Crystal	Symmetry	Case	Functional	Result	expt.
CsTlSb2O4	#5	-	an optimally tuned hybrid with spin-orbit coupling	calculated Eg 3.44 eV	-
potassium thorium phosphide K5ThP3	#12	-	DFT-HSE06	calculated Eg 1.83 eV	-
ScSbCl6	R3	-	r2SCAN+rVV10	highest Γ-point phonon frequency without LO–TO splitting 312 cm^-1; position of the strongest Raman peak between 120 and 400 cm⁻¹ 248 cm^-1; Raman scattering efficiency of the strongest peak in the 120–400 cm⁻¹ range 151.2 10⁻⁹ per cm and steradian; combined scattering efficiency of all Raman peaks from 120 to 400 cm⁻¹ (longitudinal optical phonons omitted) 638.1 10⁻⁹ per cm and steradian; area fraction of the most intense Raman band in the 120–400 cm⁻¹ range among all bands above 50 cm⁻¹ (excluding longitudinal modes) 17 %	-
CuZnTeI	P3m1	-	DFT-HSE06	formation enthalpy -0.49 eV/atom	-
hafnium oxide HfO2	#62	-	DFT-HSE06	calculated Eg 6.27 eV	HfO2 (monoclinic, P21/c): band gap = 6.0 eV (approximate)
Cu4Zn3Ga	Im-3m	-	DFT-r2SCAN	flat-surface absorptance averaged over the solar spectrum 23 %; plasmonic figure of merit −ε′/ε″ at 800 nm 5.96; R(800 nm) 93 %; visible light transmission (VLT) at 10 nm film thickness 28 %; ΔR between polarizations at 800 nm 0 points; middle principal plasma frequency normalised by the highest 1	-
Ba2LaN2Cl	#164	-	DFT-HSE06	calculated Eg 1.61 eV	-
alpha-Hg3S2Cl2	-	-	r2SCAN+rVV10	calculated Eg 2.43 eV	optical gap = 3.2 eV
K2TeS2	#36	-	r2SCAN+rVV10, for one domain at 0 K	unsigned longitudinal piezoelectric modulus d in the c direction 14.9 pC/N	-
strontium gold telluride Sr5Au4Te3	#164	-	r2SCAN+rVV10	flat-surface absorptance averaged over the solar spectrum 68 %	-
lanthanum aluminum oxide LaAlO3	#74	temperature: 300	DFT-PBEsol	largest principal value of the PBEsol BTE lattice thermal conductivity tensor at 300 K 9.56 W/(m K); lattice thermal conductivity along the least conductive direction at 300 K (BTE, PBEsol) 8.19 W/(m K); PBEsol-BTE phonon thermal conductivity anisotropy factor (maximum/minimum) at T = 300 K 1.17; κl,avg (300 K, isotopically pure, BTE, PBEsol) 9.08 W/(m K); mean frequency-normalised phonon broadening at 300 K from Boltzmann transport with the PBEsol functional 2.3 %; relative contribution of phonon coherences to the lattice thermal conductivity at 300 K (BTE, PBEsol) 8 %	-
calcium lanthanum antimonide Ca2La2Sb3	#199	-	DFT-r2SCAN	calculated Eg 0.00 eV	-
yttrium molybdenum germanide YMoGe	#129	-	DFT-r2SCAN	largest site-resolved magnetic moment 0.14 Bohr magnetons; spontaneous magnetization 0.08 T; abs((N_↑ − N_↓)/(N_↑ + N_↓)) at EF 54 %; ferromagnetic stabilization energy relative to the lowest competing magnetic order 30.4 meV per magnetic atom	-
NiAs2	C2/c	-	DFT-HSE06	calculated minimum vertical gap between the valence and conduction bands 1.28 eV	NiAs2 (β, rammelsbergite, marcasite type, Pnnm): band gap = 0.05 eV (ceramic, approximate thermal gap from 400-500 K data, sintered sample, resistivity versus temperature)
Ga3AsS3	#31	-	DFT-r2SCAN	electron density-of-states effective mass 0.23 m_0; minimum directional electron effective mass 0.18 m_0; electron effective mass in the heaviest direction 0.33 m_0; vertical energy gap from the conduction band edge to the next band up 0.60 eV; valence-band DOS effective mass 0.97 m_0; lowest hole effective mass in any crystal direction 0.13 m_0	-
NbN	P-62m	-	DFT-r2SCAN	formation enthalpy -1.34 eV/atom	NbN (phase not stated): formation enthalpy = -59 kcal/mol (298 K)